DFT results

Calculations on KAgAlF6 (potassium silver aluminum fluoride) (C2) with r2SCAN yield an atomic volume of 15.8 Å^3/atom. With PET-OMat-S (machine-learned potential), we obtain for CoCrN2 (cobalt chromium nitride) (P63mc) an atomic volume of 8.6 Å^3/atom.